Ba2ZrTiO6 [Fm-3m] by PBE (remark: doubtful: the cell and its end members may not have kept one structure) -> energy relative to the composition-weighted average of BaZrO3 and BaTiO3 in their Pm-3m forms -2.000 meV atom⁻¹